{"compound": "zinc oxide", "system": "Mo-on-Zn substitution (Mo_Zn), charge +2, spin 1, about C3v symmetry, nucleus: Zn with 4 O at 1.93 to 2.05 Å, 3.36 Å from the atom with the most spin, mean of 6 alike", "method": "HSE06", "remark": "the isotropic part lacks core polarization", "a_iso(⁶⁷Zn) [MHz]": 1.65, "⁶⁷Zn anisotropic hyperfine constant b (A∥ = a + 2b) [MHz]": 0.15}